First-principles data

initially bare Si0.5Ge0.5(100), with buckled dimers (p(2×2)), after adsorbing 6.5 HF per nm², reaction HF(g) → HF(surface, split or whole), 1.23 nm² supercell
functional: RPA@PBEsol//r2SCAN+rVV10
remark: r2SCAN+rVV10 missed its lab check on metals; a rebuilt layer, which a real surface needn't reach; one random arrangement of the alloy
mean ΔE_rxn from zero up to this coverage: -1.97 eV

Si(111), with one H on each top Si atom, after adsorbing 0.9 HF per nm², reaction HF(g) → HF(surface, split or whole), 1.15 nm² cell
functional: HSE06//r2SCAN+rVV10
remark: r2SCAN+rVV10 missed its lab check on metals; a rebuilt layer, which a real surface needn't reach
mean ΔE_rxn from zero up to this coverage: -0.25 eV

initially bare Cu(111), after adsorbing 13.7 I per nm², reaction 1/2 I2(g) → I(surface), 0.66 nm² cell
functional: r2SCAN+rVV10
remark: this method missed its lab check; a rebuilt layer, which a real surface needn't reach; r2SCAN+rVV10's magnetism here may be an artefact
mean ΔE_rxn from zero up to this coverage: -1.11 eV
incremental reaction energy, averaged from 9.1 per nm² up to this coverage: -0.66 eV

hydroxylated monoclinic HfO₂(1̄11), with 2.3 terminal OH and 2.3 bridging OH per nm², after replacing 0.8 OH per nm² by F, reaction OH(surface) + HF(g) → F(surface) + H2O(g), 1.31 nm² supercell
functional: rev-vdW-DF2//r2SCAN+rVV10
remark: not checked against measurements
mean ΔE_rxn from zero up to this coverage: -0.53 eV

initially bare AlN(10-10), after replacing 1.1 N per nm² by 3 Cl each, reaction N(surface) + 3 HCl(g) → 3 Cl(surface) + NH3(g), 0.93 nm² cell
functional: r2SCAN+rVV10
remark: not checked against measurements
mean ΔE_rxn from zero up to this coverage: -5.47 eV

F-adsorbed TiN(100) (θ = 5.6 F/nm², initially adsorbate-free surface), reaction 1/2 F2(g) → F(surface), 0.71 nm² supercell
functional: r2SCAN+rVV10
remark: not checked against measurements
mean ΔE_rxn from zero up to this coverage: -4.54 eV
incremental reaction energy, averaged from 2.8 per nm² up to this coverage: -4.46 eV

Mo(110), with half a layer of O in threefold hollows (2×1), after adsorbing 14.3 F per nm², reaction HF(g) → F(surface) + 1/2 H2(g), 1.12 nm² cell
functional: RPBE//r2SCAN+rVV10
remark: r2SCAN+rVV10 missed its lab check; a rebuilt layer, which a real surface needn't reach
mean ΔE_rxn from zero up to this coverage: -0.25 eV

OH-terminated a-InGaZnO₄ (rearranged) after substitution of Br for 6.9 OH per nm², reaction OH(surface) + HBr(g) → Br(surface) + H2O(g), 1.16 nm² supercell
functional: RPBE//r2SCAN+rVV10
remark: not checked against measurements; a rebuilt layer, which a real surface needn't reach; one patch of a glass that a learned potential made
mean ΔE_rxn from zero up to this coverage: -0.40 eV
incremental reaction energy, averaged from 5.2 per nm² up to this coverage: 0.01 eV

α-cristobalite SiO₂(101) with 4.9 single silanols per nm², after replacing 3.7 OH per nm² by Cl, reaction OH(surface) + HCl(g) → Cl(surface) + H2O(g), 1.63 nm² supercell
functional: HSE06//r2SCAN+rVV10
remark: not checked against measurements
mean ΔE_rxn from zero up to this coverage: 0.19 eV
incremental reaction energy, averaged from 2.5 per nm² up to this coverage: 0.20 eV

F-terminated MgO(111) (initial bridging fluorine coverage 13.1 nm⁻²) with 3.3 O per nm² exchanged for 2 F each, reaction O(surface) + F2(g) → 2 F(surface) + 1/2 O2(g), 0.92 nm² supercell
functional: RPBE//r2SCAN+rVV10
remark: not checked against measurements; a rebuilt layer, which a real surface needn't reach
mean ΔE_rxn from zero up to this coverage: -4.43 eV

H/In₂O₃(111) (bixbyite, 20.3 atoms nm⁻² adsorbed on the clean surface), reaction 1/2 H2(g) → H(surface), 1.78 nm² supercell
functional: HSE06//r2SCAN+rVV10
remark: not checked against measurements; a rebuilt layer, which a real surface needn't reach; electrons probably enter the slab's conduction band, so it's sensitive to the cell and method
mean ΔE_rxn from zero up to this coverage: -0.11 eV
incremental reaction energy, averaged from 13.5 per nm² up to this coverage: 0.05 eV

monolayer MoS₂ with 11.5 × 10¹⁴ cm⁻² of adsorbed oxygen, reaction O(g) → O(surface), 1.40 nm² supercell
functional: rev-vdW-DF2//r2SCAN+rVV10
remark: not checked against measurements; a rebuilt layer, which a real surface needn't reach
mean ΔE_rxn from zero up to this coverage: -4.29 eV

initially clean Ir(111) after adsorption of 1.3 S atoms per nm², reaction S(g) → S(surface), 0.76 nm² supercell
functional: RPBE//r2SCAN+rVV10
remark: r2SCAN+rVV10 missed its lab check
mean ΔE_rxn from zero up to this coverage: -4.92 eV

4H-SiC(0001), with one H on each top Si atom, after replacing 3.1 H per nm² by F, reaction H(surface) + HF(g) → F(surface) + H2(g), 0.98 nm² cell
functional: HSE06//r2SCAN+rVV10
remark: r2SCAN+rVV10 missed its lab check on metals; on the hexagonally stacked one of this polytype's two terraces
mean ΔE_rxn from zero up to this coverage: -1.16 eV
incremental reaction energy, averaged from 1.0 per nm² up to this coverage: -1.15 eV

hydroxylated anatase TiO2(001), with 4.7 terminal OH per nm², after replacing 3.1 OH per nm² by Br, reaction OH(surface) + HBr(g) → Br(surface) + H2O(g), 1.28 nm² cell
functional: r2SCAN+rVV10
remark: not checked against measurements
mean ΔE_rxn from zero up to this coverage: -0.11 eV
incremental reaction energy, averaged from 1.6 per nm² up to this coverage: -0.09 eV

initially clean wurtzite ZnO(101̄0) surface after adsorption of 11.9 H atoms per nm², reaction H(g) → H(surface), 1.34 nm² supercell
functional: rev-vdW-DF2//r2SCAN+rVV10
remark: not checked against measurements
mean ΔE_rxn from zero up to this coverage: -2.67 eV

initially clean Al(100) after adsorption of 12.6 Cl atoms per nm², reaction HCl(g) → Cl(surface) + 1/2 H2(g), 1.27 nm² supercell
functional: RPBE//r2SCAN+rVV10
remark: r2SCAN+rVV10 missed its lab check; a rebuilt layer, which a real surface needn't reach
mean ΔE_rxn from zero up to this coverage: -1.02 eV

rearranged form of amorphous Si3N4 with F and NH, after replacing 1.7 N per nm² by 3 F each, reaction N(surface) + 3/2 F2(g) → 3 F(surface) + 1/2 N2(g), 1.16 nm² supercell
functional: rev-vdW-DF2//r2SCAN+rVV10
remark: not checked against measurements; a rebuilt layer, which a real surface needn't reach; its edge-sharing tetrahedra may be unusually reactive; one patch of a glass that a learned potential made
mean ΔE_rxn from zero up to this coverage: -11.26 eV

rearranged form of amorphous Al2O3 with OH, after adsorbing 1.8 HCl per nm², reaction HCl(g) → HCl(surface, split or whole), 1.11 nm² cell
functional: rev-vdW-DF2//r2SCAN+rVV10
remark: not checked against measurements; a rebuilt layer, which a real surface needn't reach; one patch of a glass that a learned potential made
mean ΔE_rxn from zero up to this coverage: -1.20 eV
incremental reaction energy, averaged from 0.9 per nm² up to this coverage: -1.28 eV

originally adsorbate-free Ge(100) with buckled dimer rows in p(2×2) order, with 3.1 H nm⁻² added by adsorption, reaction H(g) → H(surface), 1.28 nm² supercell
functional: RPBE//r2SCAN+rVV10
remark: r2SCAN+rVV10 missed its lab check on metals
mean ΔE_rxn from zero up to this coverage: -2.64 eV

hydroxylated rutile SnO2(110), with 4.7 terminal OH and 4.7 bridging OH per nm², after adsorbing 6.2 HCl per nm², reaction HCl(g) → HCl(surface, split or whole), 1.29 nm² supercell
functional: HSE06//r2SCAN+rVV10
remark: not checked against measurements; sensitive to the slab's thickness
mean ΔE_rxn from zero up to this coverage: -0.76 eV
incremental reaction energy, averaged from 4.7 per nm² up to this coverage: -0.33 eV

rearranged form of hydroxylated hexagonal La2O3(0001), with OH, after replacing 7.5 OH per nm² by F, reaction OH(surface) + HF(g) → F(surface) + H2O(g), 1.20 nm² cell
functional: r2SCAN+rVV10
remark: not checked against measurements
mean ΔE_rxn from zero up to this coverage: -0.82 eV
incremental reaction energy, averaged from 5.0 per nm² up to this coverage: -0.74 eV

initially clean Ni(100) after adsorption of 12.5 N atoms per nm², reaction NH3(g) → N(surface) + 3/2 H2(g), 0.96 nm² supercell
functional: RPBE//r2SCAN+rVV10
remark: r2SCAN+rVV10 missed its lab check; a lower structure may exist; a rebuilt layer, which a real surface needn't reach; its electronic state is in doubt; the slab may be too thin
mean ΔE_rxn from zero up to this coverage: 0.93 eV

initially bare W(110), after adsorbing 3.5 Cl per nm², reaction Cl(g) → Cl(surface), 0.85 nm² cell
functional: r2SCAN+rVV10
remark: this method missed its lab check
mean ΔE_rxn from zero up to this coverage: -4.39 eV